DFT results

LAK on r2SCAN geometries gives an In atom (neighbours O at 2.06, 2.19, 2.21 and 2.28 Å; nearest metal Zn at 2.79 Å; 1.96 Å from the defect) with the most spin in its sphere at an O vacancy (charge +1; the missing O was bonded to 2 In and 2 Zn; nearest metals In at 2.0 Å, Zn at 2.1 Å, In at 2.5 Å, Zn at 2.6 Å and Zn at 3.4 Å) in amorphous In-Zn oxide (In:Zn = 1:5) (remark: not checked against measurements; a learned potential made the glass; it may ionize in a larger cell; the isotropic part lacks core polarization; this form is never the stable one in HSE06) an isotropic ¹¹⁵In hyperfine coupling of 4050 MHz, a principal ¹¹⁵In hyperfine value (smallest in size) of 3965 MHz, a principal ¹¹⁵In hyperfine value (middle in size) of 3972 MHz and a principal ¹¹⁵In hyperfine value (largest in size) of 4212 MHz.